DFT results

Ba<sub>2</sub>Au<sub>4</sub>GeSb<sub>3</sub> (P-4m2, No. 115) by r2SCAN+rVV10 → absolute value of eQV_zz/h at the germanium nucleus 53.7 MHz, Ge NQR frequency ν<sub>NQR</sub> (highest line) 8.95 MHz
La4AsS2 (Cmcm) by r2SCAN+rVV10 → absolute value of eQV_zz/h at the sulfur nucleus 1.32 MHz, S NQR frequency ν<sub>NQR</sub> (highest line) 0.658 MHz
Sc<sub>2</sub>Zn<sub>2</sub>Al (P4/mbm, No. 127) by r2SCAN → absolute value of eQV_zz/h at the zinc nucleus 10.4 MHz, Zn NQR frequency ν<sub>NQR</sub> (highest line) 2.87 MHz, Al-site V<sub>zz</sub> 1.20 ×10²¹ V/m², Al quadrupolar asymmetry parameter η<sub>Q</sub> 0.00, absolute value of eQV_zz/h at the aluminum nucleus 4.27 MHz, Al NQR frequency ν<sub>NQR</sub> (highest line) 1.28 MHz
Hf2Mn3Al (P63/mmc) by r2SCAN → absolute value of eQV_zz/h at the manganese nucleus 25.1 MHz, Mn NQR frequency ν<sub>NQR</sub> (highest line) 7.43 MHz, Al-site V<sub>zz</sub> -1.07 ×10²¹ V/m², Al quadrupolar asymmetry parameter η<sub>Q</sub> 0.10, absolute value of eQV_zz/h at the aluminum nucleus 3.80 MHz, Al NQR frequency ν<sub>NQR</sub> (highest line) 1.14 MHz
AuGeBi (C2, No. 5) by r2SCAN+rVV10 → absolute value of eQV_zz/h at the bismuth nucleus 132 MHz, Bi NQR frequency ν<sub>NQR</sub> (highest line) 21.8 MHz
KGaPaBr6 (P-31c) by r2SCAN+rVV10 → absolute value of eQV_zz/h at the gallium nucleus 1.97 MHz, Ga NQR frequency ν<sub>NQR</sub> (highest line) 0.987 MHz, Br-site V<sub>zz</sub> -7.69 ×10²¹ V/m², Br quadrupolar asymmetry parameter η<sub>Q</sub> 0.56, absolute value of eQV_zz/h at the bromine nucleus 57.4 MHz, Br NQR frequency ν<sub>NQR</sub> (highest line) 30.1 MHz
LiBiSeS (R3m, No. 160) by r2SCAN → absolute value of eQV_zz/h at the sulfur nucleus 0.072 MHz, S NQR frequency ν<sub>NQR</sub> (highest line) 0.036 MHz
Yb<sub>2</sub>Cu<sub>2</sub>In (P4/mbm, No. 127) by r2SCAN → absolute value of eQV_zz/h at the indium nucleus 155 MHz, In NQR frequency ν<sub>NQR</sub> (highest line) 25.9 MHz
LiAl<sub>2</sub>(OH)<sub>6</sub>Cl layered double hydroxide by r2SCAN+rVV10 → absolute value of eQV_zz/h at the chlorine nucleus 1.20 MHz, Cl NQR frequency ν<sub>NQR</sub> (highest line) 0.601 MHz
Nb2Pd8As (Immm) by r2SCAN → absolute value of eQV_zz/h at the arsenic nucleus 96.4 MHz, As NQR frequency ν<sub>NQR</sub> (highest line) 49.2 MHz
ScPd<sub>3</sub>Ga (Cmcm, No. 63) by r2SCAN → absolute value of eQV_zz/h at the gallium nucleus 8.46 MHz, Ga NQR frequency ν<sub>NQR</sub> (highest line) 4.30 MHz
La<sub>2</sub>RuPdN (P4/mmm, No. 123) by r2SCAN → absolute value of eQV_zz/h at the ruthenium nucleus 235 MHz, Ru NQR frequency ν<sub>NQR</sub> (highest line) 70.5 MHz, N-site V<sub>zz</sub> -3.19 ×10²¹ V/m², N quadrupolar asymmetry parameter η<sub>Q</sub> 0.00, absolute value of eQV_zz/h at the nitrogen nucleus 1.58 MHz, N NQR frequency ν<sub>NQR</sub> (highest line) 1.18 MHz
Hf<sub>2</sub>VAl<sub>3</sub> (R-3m, No. 166) by r2SCAN → absolute value of eQV_zz/h at the vanadium nucleus 3.36 MHz, V NQR frequency ν<sub>NQR</sub> (highest line) 0.720 MHz, Al-site V<sub>zz</sub> -2.18 ×10²¹ V/m², Al quadrupolar asymmetry parameter η<sub>Q</sub> 0.02, absolute value of eQV_zz/h at the aluminum nucleus 7.73 MHz, Al NQR frequency ν<sub>NQR</sub> (highest line) 2.32 MHz
NaMoH<sub>2</sub>F<sub>8</sub> (Cccm, No. 66) by r2SCAN+U → absolute value of eQV_zz/h at the molybdenum nucleus 7.80 MHz, Mo NQR frequency ν<sub>NQR</sub> (highest line) 2.17 MHz, H-site V<sub>zz</sub> 3.51 ×10²¹ V/m², H quadrupolar asymmetry parameter η<sub>Q</sub> 0.01, absolute value of eQV_zz/h at the hydrogen nucleus 0.243 MHz, H NQR frequency ν<sub>NQR</sub> (highest line) 0.183 MHz
CaMgAu<sub>6</sub> (P4/mmm, No. 123) by r2SCAN → absolute value of eQV_zz/h at the magnesium nucleus 1.11 MHz, Mg NQR frequency ν<sub>NQR</sub> (highest line) 0.333 MHz
Na2MgHfO4 (P2/m) by r2SCAN → absolute value of eQV_zz/h at the hafnium nucleus 1781 MHz, Hf NQR frequency ν<sub>NQR</sub> (highest line) 343 MHz
Ba7Bi2SbO2 (I4/mmm) by r2SCAN+rVV10 → absolute value of eQV_zz/h at the oxygen nucleus 1.50 MHz, O NQR frequency ν<sub>NQR</sub> (highest line) 0.449 MHz
SrPdSn2Si (I4mm) by r2SCAN → absolute value of eQV_zz/h at the palladium nucleus 63.8 MHz, Pd NQR frequency ν<sub>NQR</sub> (highest line) 19.2 MHz, Sn-site V<sub>zz</sub> 15.6 ×10²¹ V/m², Sn quadrupolar asymmetry parameter η<sub>Q</sub> 0.60, Si-site V<sub>zz</sub> -3.56 ×10²¹ V/m², Si quadrupolar asymmetry parameter η<sub>Q</sub> 0.00
ordered Sc<sub>2</sub>CuGa<sub>0.5</sub>Al<sub>0.5</sub> (R-3m, No. 166) by r2SCAN → absolute value of eQV_zz/h at the gallium nucleus 3.37 MHz, Ga NQR frequency ν<sub>NQR</sub> (highest line) 1.68 MHz, Al-site V<sub>zz</sub> -0.28 ×10²¹ V/m², Al quadrupolar asymmetry parameter η<sub>Q</sub> 0.00, absolute value of eQV_zz/h at the aluminum nucleus 0.990 MHz, Al NQR frequency ν<sub>NQR</sub> (highest line) 0.297 MHz
LaPt<sub>2</sub>ZnGa<sub>2</sub> (P-3m1, No. 164) by r2SCAN → absolute value of eQV_zz/h at the zinc nucleus 4.39 MHz, Zn NQR frequency ν<sub>NQR</sub> (highest line) 1.32 MHz, Ga-site V<sub>zz</sub> 6.98 ×10²¹ V/m², Ga quadrupolar asymmetry parameter η<sub>Q</sub> 0.00, absolute value of eQV_zz/h at the gallium nucleus 28.9 MHz, Ga NQR frequency ν<sub>NQR</sub> (highest line) 14.4 MHz
Sc4C2TeS (P-6m2) by r2SCAN → absolute value of eQV_zz/h at the sulfur nucleus 2.40 MHz, S NQR frequency ν<sub>NQR</sub> (highest line) 1.20 MHz
SrPt<sub>4</sub>Ga<sub>2</sub>Al (R-3m, No. 166) by r2SCAN → absolute value of eQV_zz/h at the gallium nucleus 41.2 MHz, Ga NQR frequency ν<sub>NQR</sub> (highest line) 20.6 MHz, Al-site V<sub>zz</sub> -0.55 ×10²¹ V/m², Al quadrupolar asymmetry parameter η<sub>Q</sub> 0.00, absolute value of eQV_zz/h at the aluminum nucleus 1.95 MHz, Al NQR frequency ν<sub>NQR</sub> (highest line) 0.586 MHz
Cs<sub>2</sub>LiMo<sub>3</sub>F<sub>12</sub> (R-3m, No. 166) by r2SCAN+U → absolute value of eQV_zz/h at the lithium nucleus 0.026 MHz, Li NQR frequency ν<sub>NQR</sub> (highest line) 0.013 MHz, Mo-site V<sub>zz</sub> -11.9 ×10²¹ V/m², Mo quadrupolar asymmetry parameter η<sub>Q</sub> 0.18, absolute value of eQV_zz/h at the molybdenum nucleus 6.34 MHz, Mo NQR frequency ν<sub>NQR</sub> (highest line) 1.89 MHz
La6Ge2NS (P21/c) by r2SCAN+rVV10 → absolute value of eQV_zz/h at the nitrogen nucleus 0.356 MHz, N NQR frequency ν<sub>NQR</sub> (highest line) 0.354 MHz, S-site V<sub>zz</sub> -1.27 ×10²¹ V/m², S quadrupolar asymmetry parameter η<sub>Q</sub> 0.81, absolute value of eQV_zz/h at the sulfur nucleus 2.14 MHz, S NQR frequency ν<sub>NQR</sub> (highest line) 1.18 MHz
C16H16N2O2S2 (C2/c) by r2SCAN+rVV10 → absolute value of eQV_zz/h at the nitrogen nucleus 4.84 MHz, N NQR frequency ν<sub>NQR</sub> (highest line) 3.65 MHz, S-site V<sub>zz</sub> -24.3 ×10²¹ V/m², S quadrupolar asymmetry parameter η<sub>Q</sub> 0.82, absolute value of eQV_zz/h at the sulfur nucleus 40.8 MHz, S NQR frequency ν<sub>NQR</sub> (highest line) 22.5 MHz
Bi<sub>2</sub>CoGaO<sub>6</sub> (Cm, No. 8) by r2SCAN+U → absolute value of eQV_zz/h at the cobalt nucleus 157 MHz, Co NQR frequency ν<sub>NQR</sub> (highest line) 33.6 MHz, Ga-site V<sub>zz</sub> -4.33 ×10²¹ V/m², Ga quadrupolar asymmetry parameter η<sub>Q</sub> 0.00, absolute value of eQV_zz/h at the gallium nucleus 17.9 MHz, Ga NQR frequency ν<sub>NQR</sub> (highest line) 8.96 MHz
(C<sub>12</sub>H<sub>14</sub>N<sub>2</sub>)Br<sub>2</sub> (P-1, No. 2) by r2SCAN+rVV10 → absolute value of eQV_zz/h at the bromine nucleus 11.1 MHz, Br NQR frequency ν<sub>NQR</sub> (highest line) 6.09 MHz
C<sub>16</sub>H<sub>28</sub>Co<sub>2</sub>N<sub>2</sub>O<sub>22</sub>P<sub>4</sub> (P-1, No. 2) by r2SCAN+rVV10 → absolute value of eQV_zz/h at the cobalt nucleus 98.6 MHz, Co NQR frequency ν<sub>NQR</sub> (highest line) 20.0 MHz
Sc<sub>6</sub>MgIn (P4/mmm, No. 123) by r2SCAN → absolute value of eQV_zz/h at the indium nucleus 25.9 MHz, In NQR frequency ν<sub>NQR</sub> (highest line) 4.31 MHz
SrNi<sub>2</sub>F<sub>8</sub> (C2, No. 5) by r2SCAN+U → absolute value of eQV_zz/h at the nickel nucleus 24.4 MHz, Ni NQR frequency ν<sub>NQR</sub> (highest line) 12.7 MHz
TaNb2Al2 (P4/mbm) by r2SCAN → absolute value of eQV_zz/h at the niobium nucleus 23.8 MHz, Nb NQR frequency ν<sub>NQR</sub> (highest line) 3.66 MHz, Al-site V<sub>zz</sub> 1.00 ×10²¹ V/m², Al quadrupolar asymmetry parameter η<sub>Q</sub> 0.49, absolute value of eQV_zz/h at the aluminum nucleus 3.54 MHz, Al NQR frequency ν<sub>NQR</sub> (highest line) 1.02 MHz
SrCaIr2N2 (P-4m2) by r2SCAN → absolute value of eQV_zz/h at the calcium nucleus 0.383 MHz, Ca NQR frequency ν<sub>NQR</sub> (highest line) 0.082 MHz, N-site V<sub>zz</sub> -4.89 ×10²¹ V/m², N quadrupolar asymmetry parameter η<sub>Q</sub> 0.01, absolute value of eQV_zz/h at the nitrogen nucleus 2.42 MHz, N NQR frequency ν<sub>NQR</sub> (highest line) 1.82 MHz